Simulation summary

Al₃MgSc₅ (No. 193) was studied in r2SCAN, where its magnesium electric field gradient (Vzz) equals -0.56 ×10²¹ V/m², its η of the EFG at Mg equals 0.00, its absolute value of the nuclear quadrupole coupling constant of magnesium equals 2.69 MHz, its highest nuclear quadrupole resonance frequency of magnesium equals 0.806 MHz, its aluminum electric field gradient (Vzz) equals -1.19 ×10²¹ V/m² and its η of the EFG at Al equals 0.23.
SnY₃Tl₃S₈ (No. 166) was studied in r²SCAN+rVV10, where its ΔE(VB1–VB2) equals 0.67 eV.
Zn₃Ni₂Hf₃ (No. 189) was studied in r2SCAN, where its width of the hyperbolic region equals 0.00 eV and its mean imaginary dielectric constant ε₂ due to interband transitions at wavelengths of 800 to 2500 nm equals 31.
FeAcBaO₄ (No. 107) was studied in HSE06, where its calculated band gap equals 3.66 eV.